Simulation summary

Na₂LiGa₃S₃Se₃ [P31m], P31m-ordered, unlike-pair fraction 33% / PBE / relative energy vs. the P31m ordering with 67% heteroatomic pairs: -4.277 meV/atom
Mg3SiGe2N6 [P31m], P31m order with 33% unlike pairs / PBEsol / relative energy vs. the P31m ordering with 67% heteroatomic pairs: 7.619 meV/atom
Ga3Al3As2PSb3 [P31m], P31m order with 33% unlike pairs / PBEsol0 (remark: doubtful: it includes the strain energy of another functional's geometry) / relative energy vs. the P31m ordering with 67% heteroatomic pairs: 1.847 meV/atom
In₃AlGa₂P₃As₃ [P31m], P31m-ordered, unlike-pair fraction 33% / PBE / relative energy vs. the P31m ordering with 67% heteroatomic pairs: -0.542 meV/atom